When hexagonal Se2 Te4 Ti3 [P-6m2, #187] is calculated with LDA (VWN), the electronic density of states near the Fermi level (within about 0.2 eV) is 0.681 states/eV per atom. When monoclinic S2 Se2 Sn2 Te2 Ti1 [C2/m, #12] (biaxial ε<sub>∥</sub> = -3%, (100) plane) is calculated with r²SCAN+D3(BJ), the cell length a is 14.55 Å, the lattice parameter b is 3.590 Å, the lattice parameter c is 9.194 Å, the density is 5.452 g/cm3, the mean nearest-neighbour distance is 2.599 Å and the shortest Se–X distance (X in the first shell) is 2.573 Å. When tetragonal Nb2 Pd12 V1 [I4/m, #87] is calculated with r2SCAN, the density is 11.15 g/cm3, the mean nearest-neighbour distance is 2.730 Å, the cell length a is 6.257 Å, the lattice parameter c is 11.52 Å and the average Nb-site bond length (12 nearest neighbors) is 2.770 Å. When CrIBr2 [C2] (spins alternating (100) planes) is calculated with TASK, the largest local spin magnetic moment μ<sub>spin</sub> is 3.370 Bohr magnetons. When rhombohedral Ba3 Se4 Zn1 [R-3c, #167] is calculated with AM05, the cell volume per atom is 32 Å³/atom. We ran HSE06 on triclinic Cr2 N5 Nb2 V1 [P-1, #2] (atomic ordering with P-1 symmetry) and found that its magnetic moment per atom is 0.7 μB/atom. We ran PBEsol on rhombohedral Ni3 Ti2 V1 [R-3m, #166] (-1% axial strain in the [1-100] direction) and found that its cell volume per atom is 13 Å³/atom. We ran OFR2 on monoclinic F5 Pb1 Sb1 [Cc, #9] (remark: doubtful: it includes the strain energy of another functional's geometry) and found that its heat of formation is -2.3 eV atom⁻¹. We ran r2SCAN on tetragonal Al3 Pt2 Ta1 [P4/mmm, #123] and found that its heat of formation is -0.8 eV atom⁻¹. When tetragonal Al1 Cu1 Pd2 [P4/mmm, #123] is calculated with r2SCAN, the heat of formation is -0.6 eV atom⁻¹. When rock-salt TiN [Fm-3m] is calculated with PBEsol+SOC, the electronic density of states near the Fermi level (within about 0.2 eV) is 0.402 states/eV per atom and the mean Fermi speed is 7.359 10⁵ m/s. When chalcopyrite AgAlSe2 [I-42d] (+1.6% uniaxial strain along [110]) is calculated with HSE06, the mean transverse strain ε<sub>trans</sub> is -0.534 %. When tetragonal Co1 Ni5 Pd1 Pt1 [P4/mmm, #123] (+0.5% axial strain in the [110] direction) is calculated with r2SCAN, the electronic density of states near the Fermi level (within about 0.2 eV) is 0.981 states/eV per atom, the DOS spin polarization near E<sub>F</sub> is -68.23 % and the largest local spin magnetic moment μ<sub>spin</sub> is 2.084 Bohr magnetons. We ran MACE-MPA-0 (machine-learned potential) on RuAg2Cu3 [P3m1] and found that its K<sub>0</sub> is 126 GPa. When zinc-blende CdSe [F-43m] (+1.5% uniaxial strain along [111]) is calculated with HSE06, the cell length a is 6.161 Å, the density is 5.436 g/cm3, the mean nearest-neighbour distance is 2.666 Å, the shortest Se–X distance (X in the first shell) is 2.666 Å, the maximum first-shell bond length around selenium is 2.675 Å and the mean transverse strain ε<sub>trans</sub> is -0.431 %. In the lab, unstrained CdSe (cubic, F-43m) shows a = 6.05 Å (300 K). In the lab, unstrained CdSe (sphalerite, F-43m) shows a density of 5.674 g/cm³. When tetragonal Bi1 Ga3 Te2 [I4/mmm, #139] is calculated with r2SCAN, the heat of formation is -0.1 eV atom⁻¹.